We ran HSE06 on Ca2PdO4 (space group Cmmm) and found that its calculated density is 4.164 g/cm³, its average distance from each atom to its closest neighbor is 2.121 Å, its cell parameter a is 6.816 Å, its b-axis lattice constant is 9.199 Å, its lattice parameter c is 3.187 Å and its mean bond length between the Ca site and its 6 nearest neighbours is 2.346 Å.
We ran r²SCAN+rVV10 on Ge₄S₂Se₅Te (space group P3m1) and found that its calculated density is 5.348 g/cm³, its average distance from each atom to its closest neighbor is 2.541 Å, its cell parameter a is 3.558 Å, its lattice parameter c is 24.84 Å and its mean bond length between the Ge site and its 6 nearest neighbours is 2.563 Å.
We ran r²SCAN on Cs4CuAu2Ag (space group Pmm2) and found that its calculated density is 5.567 g/cm³, its average distance from each atom to its closest neighbor is 3.110 Å, its cell parameter a is 4.918 Å, its b-axis lattice constant is 5.288 Å, its lattice parameter c is 12.58 Å and its average bond length from Au to its 2 closest atoms is 2.684 Å.
We ran r²SCAN on TaNb₄W (space group C2/m) and found that its calculated density is 11.58 g/cm³, its average distance from each atom to its closest neighbor is 2.809 Å, its cell parameter a is 10.40 Å, its b-axis lattice constant is 3.259 Å, its lattice parameter c is 6.570 Å and its lattice angle β of the conventional cell is 108.5 deg.
When MoNi₃ (space group Pm3̄n) is calculated with r²SCAN, the calculated density is 9.599 g/cm³, the average distance from each atom to its closest neighbor is 2.341 Å, the cell parameter a is 4.549 Å and the mean bond length between the Mo site and its 12 nearest neighbours is 2.543 Å.
When BaScSi (space group P4/nmm) is calculated with r²SCAN, the calculated density is 3.992 g/cm³, the average distance from each atom to its closest neighbor is 2.996 Å, the cell parameter a is 4.853 Å, the lattice parameter c is 7.432 Å and the mean bond length between the Si site and its 4 nearest neighbours is 2.763 Å.
We ran HSE06 on Cs₂LiLuCl₆ (space group Fm3̄m) and found that its calculated density is 3.799 g/cm³, its average distance from each atom to its closest neighbor is 2.825 Å, its cell parameter a is 10.49 Å and its mean bond length between the Lu site and its 6 nearest neighbours is 2.598 Å. In the lab, it shows a = 10.409 Å (elpasolite).
When CdH4O2Br2 (space group C2/m) is calculated with GGA-PBEsol, the calculated density is 3.308 g/cm³, the average distance from each atom to its closest neighbor is 1.425 Å, the cell parameter a is 9.407 Å, the b-axis lattice constant is 9.124 Å, the lattice parameter c is 3.970 Å and the lattice angle β of the conventional cell is 114.8 deg.